First-principles data

The S_{O}–S_{O} center in baddeleyite-type HfO2 (charge +2, on the O site with 3 Hf at 2.04 to 2.14 Å) was studied in r2SCAN meta-GGA, where its QTAIM charge of a single Hf atom 2.1 Å away from the defect centre equals 2.46 e, its QTAIM charge of a single O atom 2.4 Å away from the defect centre equals -1.30 e, its QTAIM charge of a single Hf atom 2.6 Å away from the defect centre equals 2.61 e, its QTAIM charge of a single O atom 2.6 Å away from the defect centre equals -1.34 e, its QTAIM charge of a single O atom 3.1 Å away from the defect centre equals -1.37 e and its QTAIM charge of a single Hf atom 3.1 Å away from the defect centre equals 2.55 e. Hf_{Ni} in NiSi (#62) was studied in r2SCAN meta-GGA, where its partial charge on hafnium from Bader analysis equals 1.39 e, its local magnetic moment on Hf equals 0 μ_B, its defect relaxation volume equals 15.1 Å^3, its minimum Hf-Si distance equals 2.51 Å and its minimum Hf-Ni distance equals 2.60 Å. Within r2SCAN meta-GGA, an added Hf atom in a-InGaZnO4 (charge +4, mean over cells' lowest sites) (remark: a learned potential made the glass) is found to have a Bader partial charge of hafnium of 2.73 e and a total spin magnetic moment of 0.0 μ_B. Vacancy-mediated migration of Hf in NbSi2 (#180) (on Nb's site, paired with a vacancy of Nb) was studied in r2SCAN meta-GGA, where its Bader charge on Hf at the saddle point equals 1.34 e, its Hf magnetic moment at the saddle point equals 0 μ_B, its transition-state relaxation volume equals 8.5 Å^3, its shortest Hf-Si interatomic distance at the saddle point equals 2.60 Å and its shortest Hf-Nb interatomic distance at the saddle point equals 3.24 Å.